DFT results

crystal	space group	case	theory	remark	surface energy σ [J/m^2]
Ni2AlSi(100) surface	P21, No. 4	without spin polarization	r²SCAN	-	1.5
ZrGa2Si(041) surface	Cmcm, No. 63	-	r²SCAN	-	1.1
Y4Hf5N10	C2/m	(001) surface	r²SCAN	-	1.4
NaCoTiO4(011) surface	P21/m, No. 11	without spin polarization	r²SCAN	-	1.1
copper aluminate(211) surface	I41/amd, No. 141	-	r2SCAN+U+rVV10	may be polar	2.0
post-titanite CaGe2O5(201) surface	-	-	r²SCAN	-	1.1
Pd2IrTe3	Pnma	(001) surface	r²SCAN	perhaps lowered by a distortion	0.5
MgZn2O3	Immm	(150) surface	r²SCAN	-	1.1
SiTe2	I-43m	(100) surface	r²SCAN	-	0.3
PaO(BO3)	Pmma, No. 51	(010)-oriented surface	r2SCAN+rVV10	-	1.0
ThNiGe2(110) surface	Cmcm, No. 63	without spin polarization	r²SCAN	-	1.4
SbAs3O9	P21/c	(011) surface	r²SCAN	-	0.3
calcium scandate(001) surface	Cmcm, No. 63	-	r²SCAN	-	1.3
BaBeGeO4(100) surface	Pna21, No. 33	-	r²SCAN	-	0.8
thallium metavanadate(110) surface	Pbcm, No. 57	-	r2SCAN+rVV10	-	0.4
omega-phase FeCu2Al7(101) surface	-	without spin polarization	r²SCAN	-	1.4